Calculated properties

Formula  System  Theory  Remark  Closest Co(ads)–Si(surf) contact [Å]  Closest Cl(ads)–Si(surf) contact [Å]  Co–Cl bond length in the adsorbate [Å]
CoCl_ad on the mixed Co–Si termination of CoSi(100) already covered by Si adatoms at an areal density of 15.4 nm⁻²  simulation cell of 1.56 nm² in the surface plane  rev-vdW-DF2  the surface itself rearranges; the layer rearranges into a higher form than its reference, and a lower one may exist; an adsorbed state may be short-lived; the layer is metastable  2.16  2.32  2.44